## orthorhombic LaInO₃, He interstitial
r²SCAN results
He–host binding energy for a single guest atom: -1.53 eV
effective volume of one added helium atom: 3.1 Å³
net spin moment change of the simulation cell after inserting one helium atom: 0.00 μ_B

## PrAgAl (Imm2)
r²SCAN results
atomic volume: 23.5 Å^3/atom

## Fe5AlSi4 (P4/mmm), (111) surface, no spin
r²SCAN results
surface formation energy: 2.53 J/m²

## PaRu2In (Fm-3m)
r²SCAN results
magnetic moment: 0.00 μB/atom

## (101) ordered GeSe₀.₂S₀.₈ surface (C2/m)
r2SCAN+rVV10 results
surface formation energy: 0.31 J/m²

## (110) gamma-brass Ni₂Zn₁₁ surface, slab: large
RPBE results
remark: relaxed again to a volume 9% larger than its try's
E_ad of Cl using RPBE: -0.81 eV
OH adsorption energy (RPBE): -0.11 eV
ΔE(*Cl) − ΔE(*OH) (GGA-RPBE): -0.701 eV

## (20-21) GaHf₃N₂ surface (P6₃/mmc)
r2SCAN+rVV10 results
surface formation energy: 2.15 J/m²

## OsGa₃ (P4₂/mnm)
r2SCAN+rVV10 results
atomic volume: 17.7 Å^3/atom

## (001) Ag₁₆Zn₈Sn₇MoTe₈S₂₄ surface (Cm)
r2SCAN+rVV10 results
surface formation energy: 0.53 J/m²

## SnSiO₃ (P2/c)
r2SCAN+rVV10 results
shear elastic modulus: 36 GPa
modulus of elasticity: 87 GPa

## Fe₄Co₅ (I4/mmm)
r2SCAN+rVV10 results
magnetic moment: 2.29 μB/atom

## (0001) Hf₃Co₈Ga surface (R-3m)
PET-MAD results
MLIP molecular adsorption energy of H₂O (MLIP-relaxed structures): -1.25 eV

## Ag₂HgSnS₄ (I-42m)
HSE results
atomic volume: 24.9 Å^3/atom

## (41-50) Sr₂Mg₁₂Pt₇ surface (P-6)
r²SCAN results
surface formation energy: 1.02 J/m²

## ilmenite-type MgGeO₃ (R-3)
HSE results
HSE06 Fermi surface complexity factor for electrons: 1
smallest principal electron effective mass (HSE06): 0.34 m₀
HSE06 conduction-band effective mass in the heavy-mass direction: 0.39 m₀
assured HSE06 conduction-band complexity factor: 1
assured HSE06 electron DOS effective mass: 0.35 m₀
minimum direct CB1–CB2 splitting near the CBM (HSE06, up to 5 eV): 3.11 eV

## Sc₅HfC₄ (C2/m)
r2SCAN+rVV10 results
ρ: 4.86 g/cm^3
ΔE vs. competing phases: 25 meV atom⁻¹
atomization energy per atom: 6.56 eV atom⁻¹
Fermi-level density of states: 0.19 per eV per atom